Compound	Symmetry	Method	Result
PbBa<sub>3</sub>O<sub>4</sub>	Pmn2<sub>1</sub>, no. 31	r²SCAN	crystal density 6.85 g/cm^3; formation energy ΔE<sub>cp</sub> relative to the most competing phases 18 meV atom⁻¹; energy of cohesion 4.95 eV atom⁻¹
FeTc<sub>2</sub>Ge<sub>5</sub>	P-4n2, no. 118	r²SCAN	crystal density 8.64 g/cm^3; formation energy ΔE<sub>cp</sub> relative to the most competing phases 95 meV atom⁻¹; energy of cohesion 4.64 eV atom⁻¹
Pt<sub>2</sub>HgS<sub>3</sub>	P-3m1, no. 164	r2SCAN+rVV10	crystal density 10.04 g/cm^3; formation energy ΔE<sub>cp</sub> relative to the most competing phases -19 meV atom⁻¹; energy of cohesion 4.15 eV atom⁻¹; total density of states (TDOS) at E<sub>F</sub> 0.09 per eV per atom
SnRh<sub>4</sub>La<sub>2</sub>Sb<sub>3</sub>	P-4m2, no. 115	r2SCAN+rVV10	crystal density 9.08 g/cm^3; formation energy ΔE<sub>cp</sub> relative to the most competing phases -5 meV atom⁻¹; energy of cohesion 5.30 eV atom⁻¹; total density of states (TDOS) at E<sub>F</sub> 0.52 per eV per atom